hexagonal GeO2, (0001) face, d_slab = 9.5 Å
functional: MACE-MPA-0 (machine-learned potential)
surface energy σ: 0.5 J/m²

NbAs [I41md], (1 1 0) face, d_slab = 7.3 Å
functional: optB88-vdW
remark: doubtful: it includes the strain energy of another functional's geometry
surface energy σ: 2.0 J/m²

Zr2CO [P4/mmm], (110) surface, 4.6 Å film
functional: r2SCAN
remark: doubtful: it includes the strain energy of another functional's geometry
surface energy σ: 1.5 J/m²

TiVSi4 [F222], (1 1 0) face, d_slab = 8.1 Å
functional: PET-OMAD-S (machine-learned potential)
surface energy σ: 2.6 J/m²

KYAl8 [C2/m], (010) surface, 4.3 Å film
functional: PET-OMat-S (machine-learned potential)
surface energy σ: 0.8 J/m²

Ta2AsP [Imm2], (010) surface, 5.1 Å film
functional: PET-MAD-S 1.6 (machine-learned potential)
surface energy σ: 2.8 J/m²

WGe [P213], (0 0 1) face, d_slab = 12.5 Å
functional: PET-OMat-S (machine-learned potential)
surface energy σ: 1.7 J/m²

TiNbO4 [I-4m2], (1 0 0) face, d_slab = 5.9 Å
functional: MACE-MPA-0 (machine-learned potential)
surface energy σ: 0.8 J/m²

ordered ZnSe0.5Te0.5 [P3m1], (11-20) face, d_slab = 4.1 Å
functional: PW91
surface energy σ: 0.3 J/m²

TiW4 [R-3m], (0001) surface, 9.2 Å film
functional: PET-OMat-S (machine-learned potential)
surface energy σ: 3.3 J/m²

Mg2MnB6 [C2/m], (0 0 1) face, d_slab = 18.6 Å
functional: PBE
surface energy σ: 1.7 J/m²

TiMoN2 [P-3m1], (10-10) face, d_slab = 9.8 Å
functional: AM05
remark: doubtful: it includes the strain energy of another functional's geometry
surface energy σ: 2.1 J/m²

Y2O3 [R-3c], (0001) face, d_slab = 7.5 Å
functional: PET-OMat-S (machine-learned potential)
surface energy σ: 1.3 J/m²
experimental value: Y2O3 (cubic, Ia-3): mean surface energy = 1.66 J/m² (surface enthalpy)

Cu2CoO3 [Pmmn], (1 0 0) face, d_slab = 3.8 Å
functional: PBE
remark: not the ground state
surface energy σ: 0.4 J/m²

TiCrC2 [R-3m], (11-20) surface, 7.3 Å film
functional: r2SCAN
remark: doubtful: it includes the strain energy of another functional's geometry
surface energy σ: 3.0 J/m²

HfMoSi [Pnma], (0 1 0) face, d_slab = 3.5 Å
functional: PBE
remark: doubtful: it includes the strain energy of another functional's geometry
surface energy σ: 2.4 J/m²

MgCdZn2O4 [Cm], (0 1 0) face, d_slab = 6.6 Å
functional: MACE-MPA-0 (machine-learned potential)
surface energy σ: 0.9 J/m²

Mn3Sn [P63/mmc], (0001) surface, 6.4 Å film
functional: PBEsol
surface energy σ: 1.9 J/m²

TiSb2 [I4/mcm], (101) surface, 10.8 Å film
functional: MACE-MPA-0 (machine-learned potential)
surface energy σ: 0.8 J/m²

GaAl2 [I4/mmm], (0 0 1) face, d_slab = 11.7 Å
functional: PET-OMat-S (machine-learned potential)
surface energy σ: 0.8 J/m²

β-WP2, (0 1 0) face, d_slab = 16.6 Å
functional: PBE
surface energy σ: 1.4 J/m²

MgSn [Pmmn], (100) surface, 10.6 Å film
functional: PBE
remark: doubtful: it includes the strain energy of another functional's geometry
surface energy σ: 0.5 J/m²

α-cristobalite SiO2, (1 0 0) face, d_slab = 10.2 Å
functional: non-SCC DFTB (tight binding)
surface energy σ: 1.1 J/m²
experimental value: SiO2 (amorphous, fused silica): mean surface energy = 0.3 J/m² (approximate, solid-vapour)

W6C5 [C2/m], (1 1 0) face, d_slab = 13.1 Å
functional: r2SCAN
remark: doubtful: it includes the strain energy of another functional's geometry
surface energy σ: 2.2 J/m²

NaInTe2 [I4/mcm], (1 0 1) face, d_slab = 8.1 Å
functional: PBEsol+D3(BJ)
remark: doubtful: it includes the strain energy of another functional's geometry
surface energy σ: 0.7 J/m²

MoRu [P-6m2], (11-20) surface, 8.3 Å film
functional: PET-OMAD-S (machine-learned potential)
surface energy σ: 2.9 J/m²

InAl2P2As [P3m1], (11-20) surface, 6.0 Å film
functional: MACE-MPA-0 (machine-learned potential)
surface energy σ: 0.6 J/m²

InLiO [P4/mmm], (110) surface, 4.3 Å film
functional: MACE-MPA-0 (machine-learned potential)
surface energy σ: 0.7 J/m²

PtBiTe [P213], (001) surface, 10.2 Å film
functional: PBE
surface energy σ: 0.4 J/m²

Si2CN4 [Aea2], (1 0 0) face, d_slab = 11.1 Å
functional: PET-OMAD-S (machine-learned potential)
surface energy σ: 1.3 J/m²

ordered ThSi0.5Ge0.5 [Pmc21], (0 1 0) face, d_slab = 17.6 Å
functional: PBEsol
surface energy σ: 1.6 J/m²

ordered CdS0.5Se0.5 [P63mc], (10-10) face, d_slab = 3.7 Å
functional: r2SCAN
surface energy σ: 0.3 J/m²